Calculated properties

When VO(PO4) (P42/mbc) is calculated with r2SCAN + spin-orbit coupling, the spin-orbit-induced spin splitting in the valence band is 0.00 meV, the valence-band spin-splitting strength α$_{v}$ is 0.00 eV Å, the conduction-band spin splitting is 0.00 meV and the k-linear conduction-band spin-splitting coefficient is 0.00 eV Å. We ran r2SCAN + spin-orbit coupling on Rb2SnBr4 (Cmmm) and found that its spin-orbit-induced spin splitting in the valence band is 0.00 meV, its valence-band spin-splitting strength α$_{v}$ is 0.00 eV Å, its conduction-band spin splitting is 0.00 meV and its k-linear conduction-band spin-splitting coefficient is 0.00 eV Å. When C4H7N3O2 (P21/c) is calculated with r2SCAN + spin-orbit coupling, the spin-orbit-induced spin splitting in the valence band is 0.00 meV, the valence-band spin-splitting strength α$_{v}$ is 0.00 eV Å, the conduction-band spin splitting is 0.00 meV and the k-linear conduction-band spin-splitting coefficient is 0.00 eV Å. When ZnMoN2 (P63mc) is calculated with r2SCAN + spin-orbit coupling, the spin-orbit-induced spin splitting in the valence band is 0.00 meV, the valence-band spin-splitting strength α$_{v}$ is 0.06 eV Å and the conduction-band spin splitting is 32 meV. We ran r2SCAN + spin-orbit coupling on Lu(ClO4)3·3H2O (P-1) and found that its spin-orbit-induced spin splitting in the valence band is 0.00 meV, its valence-band spin-splitting strength α$_{v}$ is 0.00 eV Å, its conduction-band spin splitting is 0.00 meV and its k-linear conduction-band spin-splitting coefficient is 0.00 eV Å. When orthorhombic KNb$_{3}$O$_{6}$(SeO$_{3}$)$_{2}$ (No. 57) is calculated with r2SCAN + spin-orbit coupling, the spin-orbit-induced spin splitting in the valence band is 0.00 meV, the valence-band spin-splitting strength α$_{v}$ is 0.00 eV Å, the conduction-band spin splitting is 0.00 meV and the k-linear conduction-band spin-splitting coefficient is 0.00 eV Å. We ran r2SCAN + spin-orbit coupling on monoclinic Sb$_{3}$SBr$_{7}$ (No. 8) and found that its spin-orbit-induced spin splitting in the valence band is 27 meV, its conduction-band spin splitting is 11 meV and its k-linear conduction-band spin-splitting coefficient is 0.34 eV Å. When orthorhombic ZnSO$_{4}$ (No. 62) is calculated with r2SCAN + spin-orbit coupling, the spin-orbit-induced spin splitting in the valence band is 0.00 meV, the valence-band spin-splitting strength α$_{v}$ is 0.00 eV Å, the conduction-band spin splitting is 0.00 meV and the k-linear conduction-band spin-splitting coefficient is 0.00 eV Å. When hexagonal Rb$_{3}$LuSi$_{2}$O$_{7}$ (No. 194) is calculated with r2SCAN + spin-orbit coupling, the spin-orbit-induced spin splitting in the valence band is 0.00 meV, the valence-band spin-splitting strength α$_{v}$ is 0.00 eV Å, the conduction-band spin splitting is 0.00 meV and the k-linear conduction-band spin-splitting coefficient is 0.00 eV Å. We ran r2SCAN + spin-orbit coupling on SrAg2SiS4 (I222) and found that its spin-orbit-induced spin splitting in the valence band is 0.00 meV and its conduction-band spin splitting is 0.00 meV. We ran r2SCAN + spin-orbit coupling on orthorhombic SrLaCuTe$_{2}$Se (No. 63) and found that its spin-orbit-induced spin splitting in the valence band is 0.00 meV, its valence-band spin-splitting strength α$_{v}$ is 0.00 eV Å, its conduction-band spin splitting is 0.00 meV and its k-linear conduction-band spin-splitting coefficient is 0.00 eV Å. When Rb2Na2ZrTe4 (C222) is calculated with r2SCAN + spin-orbit coupling, the spin-orbit-induced spin splitting in the valence band is 7 meV, the valence-band spin-splitting strength α$_{v}$ is 0.15 eV Å, the conduction-band spin splitting is 0.00 meV and the k-linear conduction-band spin-splitting coefficient is 0.10 eV Å. When tetragonal Ba$_{2}$ThHfO$_{6}$ (No. 87) is calculated with r2SCAN + spin-orbit coupling, the spin-orbit-induced spin splitting in the valence band is 0.00 meV, the valence-band spin-splitting strength α$_{v}$ is 0.00 eV Å, the conduction-band spin splitting is 0.00 meV and the k-linear conduction-band spin-splitting coefficient is 0.00 eV Å. We ran r2SCAN + spin-orbit coupling on orthorhombic LaWN$_{3}$ (No. 40) and found that its spin-orbit-induced spin splitting in the valence band is 18 meV and its conduction-band spin splitting is 0.00 meV. We ran r2SCAN + spin-orbit coupling on trigonal Ca$_{6}$N$_{3}$IBr$_{2}$ (No. 164) and found that its spin-orbit-induced spin splitting in the valence band is 0.00 meV, its valence-band spin-splitting strength α$_{v}$ is 0.00 eV Å, its conduction-band spin splitting is 0.00 meV and its k-linear conduction-band spin-splitting coefficient is 0.00 eV Å. We ran r2SCAN + spin-orbit coupling on monoclinic KCdAuS$_{2}$ (No. 13) and found that its spin-orbit-induced spin splitting in the valence band is 0.00 meV, its valence-band spin-splitting strength α$_{v}$ is 0.00 eV Å, its conduction-band spin splitting is 0.00 meV and its k-linear conduction-band spin-splitting coefficient is 0.00 eV Å. When rhombohedral K$_{2}$Sn(SH)$_{6}$ (No. 148) is calculated with r2SCAN + spin-orbit coupling, the spin-orbit-induced spin splitting in the valence band is 0.00 meV, the valence-band spin-splitting strength α$_{v}$ is 0.00 eV Å, the conduction-band spin splitting is 0.00 meV and the k-linear conduction-band spin-splitting coefficient is 0.00 eV Å. We ran r2SCAN + spin-orbit coupling on triclinic C$_{11}$H$_{10}$CdN$_{2}$O$_{5}$ (No. 2) and found that its spin-orbit-induced spin splitting in the valence band is 0.00 meV, its valence-band spin-splitting strength α$_{v}$ is 0.00 eV Å, its conduction-band spin splitting is 0.00 meV and its k-linear conduction-band spin-splitting coefficient is 0.00 eV Å. When GeO2 (Ima2) is calculated with r2SCAN + spin-orbit coupling, the spin-orbit-induced spin splitting in the valence band is 0.00 meV and the conduction-band spin splitting is 0.00 meV. We ran r2SCAN + spin-orbit coupling on La2Se2S (Ibam) and found that its spin-orbit-induced spin splitting in the valence band is 0.00 meV, its valence-band spin-splitting strength α$_{v}$ is 0.00 eV Å, its conduction-band spin splitting is 0.00 meV and its k-linear conduction-band spin-splitting coefficient is 0.00 eV Å. We ran r2SCAN + spin-orbit coupling on Rb2BaCdP2 (Pmc21) and found that its spin-orbit-induced spin splitting in the valence band is 0.00 meV, its valence-band spin-splitting strength α$_{v}$ is 0.16 eV Å and its conduction-band spin splitting is 0.00 meV. We ran r2SCAN + spin-orbit coupling on V2O5 (P21/c) and found that its spin-orbit-induced spin splitting in the valence band is 0.00 meV, its valence-band spin-splitting strength α$_{v}$ is 0.00 eV Å, its conduction-band spin splitting is 0.00 meV and its k-linear conduction-band spin-splitting coefficient is 0.00 eV Å. We ran r2SCAN + spin-orbit coupling on tetragonal FrAuBr$_{2}$Cl (No. 139) and found that its spin-orbit-induced spin splitting in the valence band is 0.00 meV, its valence-band spin-splitting strength α$_{v}$ is 0.00 eV Å, its conduction-band spin splitting is 0.00 meV and its k-linear conduction-band spin-splitting coefficient is 0.00 eV Å. When AST zeolite SiO$_{2}$ (No. 225) is calculated with r2SCAN + spin-orbit coupling, the spin-orbit-induced spin splitting in the valence band is 0.00 meV, the valence-band spin-splitting strength α$_{v}$ is 0.00 eV Å, the conduction-band spin splitting is 0.00 meV and the k-linear conduction-band spin-splitting coefficient is 0.00 eV Å. We ran r2SCAN + spin-orbit coupling on orthorhombic Cs$_{8}$Sb$_{2}$Te (No. 71) and found that its spin-orbit-induced spin splitting in the valence band is 0.00 meV, its valence-band spin-splitting strength α$_{v}$ is 0.00 eV Å, its conduction-band spin splitting is 0.00 meV and its k-linear conduction-band spin-splitting coefficient is 0.00 eV Å. We ran r2SCAN + spin-orbit coupling on Rb3K2NpO6 (C2/m) and found that its spin-orbit-induced spin splitting in the valence band is 0.00 meV, its valence-band spin-splitting strength α$_{v}$ is 0.00 eV Å, its conduction-band spin splitting is 0.00 meV and its k-linear conduction-band spin-splitting coefficient is 0.00 eV Å. We ran r2SCAN + spin-orbit coupling on triclinic Ag$_{2}$S$_{2}$O$_{7}$ (No. 2) and found that its spin-orbit-induced spin splitting in the valence band is 0.00 meV, its valence-band spin-splitting strength α$_{v}$ is 0.00 eV Å, its conduction-band spin splitting is 0.00 meV and its k-linear conduction-band spin-splitting coefficient is 0.00 eV Å. When orthorhombic Cs$_{3}$AgO$_{2}$ (No. 58) is calculated with r2SCAN + spin-orbit coupling, the spin-orbit-induced spin splitting in the valence band is 0.00 meV, the valence-band spin-splitting strength α$_{v}$ is 0.00 eV Å, the conduction-band spin splitting is 0.00 meV and the k-linear conduction-band spin-splitting coefficient is 0.00 eV Å. When orthorhombic La$_{4}$O$_{4}$Se$_{3}$ (No. 38) is calculated with r2SCAN + spin-orbit coupling, the spin-orbit-induced spin splitting in the valence band is 4 meV, the conduction-band spin splitting is 0.00 meV and the k-linear conduction-band spin-splitting coefficient is 0.13 eV Å. When Rb2B10O14(OH)4·H2O (P-1) is calculated with r2SCAN + spin-orbit coupling, the spin-orbit-induced spin splitting in the valence band is 0.00 meV, the valence-band spin-splitting strength α$_{v}$ is 0.00 eV Å, the conduction-band spin splitting is 0.00 meV and the k-linear conduction-band spin-splitting coefficient is 0.00 eV Å. When trigonal InGaSeS (No. 156) is calculated with r2SCAN + spin-orbit coupling, the spin-orbit-induced spin splitting in the valence band is 29 meV, the valence-band spin-splitting strength α$_{v}$ is 0.27 eV Å, the conduction-band spin splitting is 0.00 meV and the k-linear conduction-band spin-splitting coefficient is 0.22 eV Å. We ran r2SCAN + spin-orbit coupling on monoclinic Sr$_{3}$Pa$_{2}$MgP$_{6}$ (No. 12) and found that its spin-orbit-induced spin splitting in the valence band is 0.00 meV, its valence-band spin-splitting strength α$_{v}$ is 0.00 eV Å, its conduction-band spin splitting is 0.00 meV and its k-linear conduction-band spin-splitting coefficient is 0.00 eV Å.